Zr3IrCoNiAl3 in P-6, #174 (+2.4% (0001) biaxial strain) was studied in DFT-PBEsol, where its DOS within ~0.2 eV of E_F equals 0.513 states/eV per atom and its average in-plane stress (tensile positive) equals 2.841 GPa.

Within SevenNet-0 (machine-learned potential), La2YNi9 in R-3m, #166 is found to have a cell volume per atom of 15.0 Å^3/atom.